At the r2SCAN+rVV10 level, Al-substituted Ga0.75Sc0.25N in the rocksalt structure (Al cation-site fraction 50%) (unstressed, disorder represented by a single Al24Sc12Ga12N48 quasirandom cell) shows a mean net Bader charge of Al of 2.52 e, a mean net Bader charge of Sc of 1.90 e, a mean net Bader charge of Ga of 1.73 e and a mean net Bader charge of N of -2.17 e.
According to ωB97M-V//ωB97X-D3(BJ), the gas-phase dissociative ionization e⁻ + n-C5H12 → nPr + C2H5⁺ + 2 e⁻ (parent molecule: pentane) has an Eth (thermochemical, 0 K) of 11.70 eV.
At the rev-vdW-DF2 level, CH3C(O)CHCHCHCH* → CH2C(O)CHCHCHCH* + H* on Rh(111) (remark: this method missed its lab check) shows an activation energy (Ea) relative to the adsorbed reactant state of 0.49 eV.
At the r2SCAN on r2SCAN+rVV10 geometries level, a free-standing (001) film of 4 cation layers cut from polar orthorhombic (Pca21) Hf0.5Zr0.5O2 (polar axis c, Hf and Zr in alternate planes, with 2 × (O replaced by 2 F) on each face per 26 Å² cell, faces named by its polarization as cut) (remark: not checked against measurements; the film left that phase as it relaxed, and what it became depends on the search) shows a slab excess energy over the bulk crystal and isolated HF and H2O at 0 K, divided by the combined area of both faces of -1.600 J m-2, a relative energy ΔE with the bulk m-phase (P21/c) and isolated HF and H2O at 0 K as reference states of -604.8 meV per cation and a vacuum level difference between the polar faces (positive minus negative) of 0.00 eV.
According to r²SCAN, a pair made of a Li-for-Ga substitution and a Cl-for-O substitution in beta-gallia (most stable configuration of each charge state) (remark: the supercell may bias an open shell's anisotropy; not checked against measurements) has an algebraically smallest eigenvalue of Pij, the elastic dipole tensor, in the 0 charge state (positive if the crystal expands) of 8.6 eV, a second-largest principal component of the elastic dipole tensor for charge state 0 (positive if the defect expands the lattice) of 10.5 eV and an elastic dipole tensor, max. principal value (q = 0, > 0 for expansion) of 11.2 eV.
At the detailed balance with unit sticking on rev-vdW-DF2 level, EtCpH adsorbed on Al/Co-terminated CoAl(110) (EtCpH: 1-ethylcyclopentadiene) (remark: this method missed its lab check on binding energies) shows a log10 of the desorption rate constant in s⁻¹ at 200 °C of -1.9, a log10 of the desorption rate constant in s⁻¹ at 300 °C of 1.8 and a log10 of the desorption rate constant in s⁻¹ at 400 °C of 4.4.
At the LAK on r2SCAN geometries level, an O atom (bonded to 4 Zn; 3.18 Å from the defect) at an O vacancy holding two H (charge +2; as one H on metal and a hydroxyl; the missing O was bonded to 2 In and 2 Zn; nearest metals Zn at 1.9 Å, In at 2.0 Å, In at 2.3 Å, Zn at 3.0 Å and Zn at 3.5 Å) in amorphous indium-zinc oxide (1:2 In:Zn) (remark: such values missed their lab check; a learned potential made the glass; the sign means little, as η is near 1) shows a nuclear quadrupole coupling constant C_Q of ¹⁷O of 1.82 MHz.
At the ωB97M-V//r2SCAN+rVV10 with a CCSD(T) cluster correction level, the reaction SiH4(g) + Cl* → H* + SiH3Cl(g) (exchange with a surface group; the two bonds swap partners) at a surface Si atom on chlorine-covered silicon (001)-2×1 surface with a single subsurface germanium atom immediately under the reacting site (surface cell area 2.36 nm²) (remark: not checked against measurements) shows a ΔE_ads before reaction (negative if bound) of -0.15 eV, a reaction energy from separated reactants to separated products of -0.02 eV and an E_rxn with the gaseous product still adsorbed, relative to the separated reactants of -0.07 eV.
According to HSE, a Si vacancy in zinc-blende carborundum (3C polytype, charge +1, spin 1/2, about C2v symmetry, nucleus: Si with 4 C at 1.85 to 1.90 Å, 1.85 Å from the atom with the most spin, mean of 6 alike) (remark: a lower, rearranged state exists; the state is in doubt; may be spin-contaminated; the isotropic part lacks core polarization) has an A_iso(²⁹Si) of 28.9 MHz and a ²⁹Si anisotropic HFCC A_aniso (A∥ = A_iso + 2A_aniso) of 0.89 MHz.
According to transition-state theory on r2SCAN+rVV10, the reaction Si-N + NH3 → Si-NH2 + H-N of one molecule with one Si-N bond in hydrogenated a-SiCN containing 21 atom % H (Si46N32C26H28 supercell) (one representative 1.73 Å bond forming Si–N–Si angles of 123° and 126°, with 1 H, 2 N and 1 C ligands on the attacked Si and 3 Si on the leaving N) (remark: not checked against measurements; the glass is a bond-switching model; other bonds change too; this glass's gap and easiest reactions may be those of defects; may be several orders of magnitude too high; includes the molecule's move from another atom, where it may react more easily; the attacked bond doesn't fully break; no tunnelling or back reaction) has a lg k at 25 °C (rate constant k in s⁻¹, reactant molecule already beside the bond) of -1.8.
According to RPBE//r2SCAN+rVV10, bis(cyclopentadienyl)ruthenium adsorbed on bare Ru(0001) (1.01 nm² cell) (remark: not checked against measurements; crowded by its periodic images; the adsorbed molecule has a nearly broken bond) has a molecular adsorption energy, E(surface + molecule) − E(surface) − E(molecule) of 0.15 eV.
According to optB86b-vdW on r2SCAN geometries, Co diffusion via vacancies in titanium silicocarbide (P63/mmc) (on the Si sublattice, in a pair with one Si vacancy) (remark: the same calculation in r2SCAN missed its lab check; a lower path may be missing) has a Q at fixed vacancy concentration of 0.73 eV.
According to PBEsol on HSE06 geometries, C on O's site next to a vacancy of O in monoclinic ZrO2 (P21/c) (charge -1, spin 1/2, on the O site with 4 Zr at a mean 2.21 Å and the O site with 3 Zr at a mean 2.09 Å, about C1 symmetry, nucleus: Zr with 6 O at 2.10 to 2.30 Å and 1 C at 2.19 Å, 6.19 Å from the atom with the most spin) (remark: hardly checked against measurements for such a metal; much of the isotropic part may be the PAW potential's error; the isotropic part is numerically unsure by about 3 MHz; the orbital term is left out, and may be large; the isotropic part lacks core polarization) has an isotropic component of the ⁹¹Zr hyperfine tensor of -13.1 MHz.
At the LC-ωPBE-D3(BJ)/SMD//B3LYP-D4 level, the aqueous cleavage of the Si-O bond of Si(OPO(OH)2)(OSiH3)2-OSiH3 (a cluster model of SiO2) by HF (3 additional explicit H₂O, etchant at 1 mol L⁻¹, associative reaction path) (remark: this method missed its lab check) shows a Gibbs energy change ΔG for forming the prereaction complex from the separated reactants at 25 °C of -4.7 kJ/mol, a ΔG‡(TS1) vs. separated reactants (Si–F formation + H transfer, 25 °C) of 34.6 kJ/mol, a G_rel of the 1st intermediate (adduct, T = 25 °C, referenced to separated reactants) of 9.3 kJ/mol, a Gibbs free energy change from the isolated reactants to the second transition state (hydrogen transfer) at 25 °C of 20.9 kJ/mol, a Gibbs free energy change from the separated reactants to the second intermediate, an adduct, at 25 °C of 21.5 kJ/mol and a relative Gibbs energy of TS3 (Si-O scission, 25 °C, separated reactants = 0) of 28.5 kJ/mol.
According to DLPNO-CCSD(T)/CBS//B3LYP-D4 plus ωB97M-V/SMD solvation, the aqueous reaction Si(OH)(NH2)2(NHSiH3) + H3PO4 → SiH3(NH2) + Si(OH)(NH2)2(OP(O)(OH)2) (undissociated molecules at 1 mol/L in pure water, no explicit solvent) (remark: checked against only a few measurements) has a G(products) − G(reactants) at 25 °C of -62.4 kJ/mol.
At the ωB97X-D3(BJ) level, gaseous ZrCpF⁺ (doublet, cation of: (cyclopentadienyl)fluorozirconium) shows a net atomic charge of zirconium in the Hirshfeld scheme of 1.05 e, a Cp ligand charge (Hirshfeld) of 0.21 e, a net atomic charge of fluorine in the Hirshfeld scheme of -0.26 e, an unpaired spin population on zirconium from Hirshfeld analysis of 0.88, a Hirshfeld α − β electron population of the cyclopentadienyl ligand of 0.12 and an unpaired spin population on fluorine from Hirshfeld analysis of 0.00.
According to r2SCAN ΔSCF, an O atom (neighbours Zn at 1.92 Å (which has 4 O), Zn at 2.03 Å (4 O), In at 2.09 Å (6 O), In at 2.28 Å (6 O); 1.77 Å from the defect) at an O vacancy (charge +2; the missing O was bonded to 1 In, 1 Ga and 2 Zn; nearest metals Zn at 1.6 Å, In at 2.3 Å, Zn at 2.3 Å, Ga at 2.7 Å and In at 3.4 Å) in a-InGaZnO4 (cooling rate 270 K/ps) (remark: not checked against measurements; a learned potential made the glass; without the cell's charged background, about 0.2 eV higher per unit of positive charge) has an oxygen 1s core-level binding energy minus its mean value in the film without defects of 0.34 eV.
According to r2SCAN+rVV10, AlN (wurtzite), Mg content 8.33% and Hf content 8.33% of cation sites (film orientation (0001), +2% biaxial strain, single quasi-random Al40Mg4Hf4N48 supercell, mono-domain) (remark: not checked against measurements) has an elastic stiffness C11 of 328 GPa, an elastic stiffness C12 of 119 GPa, an elastic stiffness C13 of 114 GPa, an elastic stiffness C33 of 246 GPa and an elastic stiffness C44 of 119 GPa.
According to B2GP-PLYP-D3(BJ)//ωB97X-D3(BJ), the gas-phase dissociative electron attachment e⁻ + C6F5 → C6F4⁻ (SMILES Fc1c#cc(F)c(F)c1F) + F (parent molecule: pentafluorophenyl radical) (remark: not checked against measurements) has an Eth (thermochemical, 0 K) of 1.60 eV.
According to transition-state theory with Eckart tunneling on PBE0-D3(BJ)//ωB97X-D3(BJ), the reaction IrCl3(g) + SiH4(g) → Ir(SiH3)Cl2(g) + HCl(g) (remark: not checked against measurements; in ωB97M-V at 300 °C it's limited by collisions, so only an upper bound; overstated, as the saddle lies below the reactants; strong spin-orbit coupling is left out) has a log10(k∞/cm³ molecule⁻¹ s⁻¹) at 100 °C of -9.4, a log10(k∞/cm³ molecule⁻¹ s⁻¹) at 200 °C of -9.3, a log10(k∞/cm³ molecule⁻¹ s⁻¹) at 300 °C of -9.3 and a log10(k∞/cm³ molecule⁻¹ s⁻¹) at 400 °C of -9.3.
At the PBEsol on r2SCAN geometries level, In replacing C at the coherent twin interface with (111) twin plane in carbon (Fd-3m) (q = 0, impurity together with the carrier it contributes, as at high dopant concentration) (remark: not checked against measurements) shows a ΔE_seg (site adjacent to the fault plane, nearest position, negative = segregation favored) of -0.488 eV.
According to PBE0-D3(BJ)//ωB97X-D3(BJ), the gas-phase dissociative electron attachment e⁻ + SiMeI → SiMe⁻ + I (remark: not checked against measurements) has an Eth (thermochemical, 0 K) of 2.21 eV.
At the r²SCAN level, Ta substituting for Sc at the Σ5 (210)[001] symmetric tilt grain boundary in L1_2-Al3Sc (one impurity atom per 1.12 nm²) (remark: not checked against measurements) shows a Rice-Wang change in work of separation per solute atom, solute at its most stable site on either fracture surface (negative if embrittling) of -0.22 eV, a work of separation with solute minus that without, per area (solute at the most stable site of either fracture surface) of -0.03 J m-2 and an energy to transfer the solute from a substitutional site in bulk Al3Sc to its most stable site on either fracture surface of -0.36 eV.
At the LDA level, wurtzite AlN alloyed with Si at 4.17% of the metal sites and C at 4.17% of the non-metal sites (unstressed, disorder represented by a single Al46Si2C2N46 quasirandom cell) (remark: the same calculation in r2SCAN+rVV10 missed its lab check) shows an in-plane optical dielectric constant (perpendicular to c) of 4.55 and an ion-clamped dielectric constant parallel to c of 4.78.